Simulation summary

1. WCrN2 in P3m1, on the lattice of WMoN2: LDA mean nearest-neighbor separation 1.963 Å, average nearest-neighbor distance at the 4-coordinate Cr site 1.903 Å
2. Ti3Zr2N5 in R-3m: LDA a 3.062 Å, cell parameter along the c axis 37.40 Å, volumetric mass density 6.500 g/cm³, mean nearest-neighbor separation 2.142 Å
3. monoclinic Nb₂WTiO₈ in Pm: TPSS near-Fermi-level density of states (DOS, window half-width ≈ 0.4 eV) 0.483 states/eV per atom
4. cubic BaSrHfNbO₆ in F-43m: PBEsol volumetric mass density 7.194 g/cm³, mean nearest-neighbor separation 2.198 Å, a 8.178 Å, average nearest-neighbor distance at the 6-coordinate Nb site 2.019 Å
5. CdSiP2 in R3m: PBEsol near-Fermi-level density of states (DOS, window half-width ≈ 0.2 eV) 0.280 states/eV per atom, average v_F 3.703 10⁵ m/s
6. WNbO4 in Cmmm: PBE V/N 12 Å3/atom
7. orthorhombic V₃O₂F₄ in Pmn2₁: PBE (remark: doubtful: the gap is so narrow that the bands may be inverted) m_h* (harmonic average over directions) 3.939 m_0
8. OsSbS in P21/c, +3% uniaxial strain along [100]: SevenNet-l3i5 (machine-learned potential) V/N 19 Å3/atom
9. Y2RhZn in P4/mmm, +1.5% biaxial strain in the (001) plane: PBE lowest zone-center optical phonon frequency (negative if imaginary) 85.40 cm-1
10. hexagonal zinc silicon nitride in P-6m2: vdW-DF V/N 12 Å3/atom
11. cubic Pb₂AlTaO₆ in Fm-3m, lattice fixed to that of Ba₂AlTaO₆: AM05 (remark: without LO-TO splitting) ω_max(Γ) 773 cm-1
12. monoclinic WMoN₂ in Cm: PBE V/N 10 Å3/atom
13. orthorhombic Nb₂WCrN₄ in Amm2, +2% (001) biaxial strain: PBEsol near-Fermi-level density of states (DOS, window half-width ≈ 0.2 eV) 0.393 states/eV per atom, DOS spin polarization near E_F 63.01 %, maximum local spin moment 1.612 Bohr magnetons, strain energy 17.23 meV atom⁻¹, half-trace of the in-plane stress tensor (compression negative) 13.44 GPa
14. LaAgO2 in P-6m2, -3% biaxial strain in the (0001) plane: PBE total DOS at the Fermi energy 0.024 states/eV per atom, strain energy 15.70 meV atom⁻¹, half-trace of the in-plane stress tensor (compression negative) -4.882 GPa
15. monoclinic LaTiFe₄Si₄ in C2/m, +1.5% strain applied along the [010] axis: PBE V/N 15 Å3/atom
16. monoclinic Al₂Ga₂SiO₈ in C2/m, +0.8% strain applied along the [100] axis: LDA m_h* (harmonic average over directions) 3.304 m_0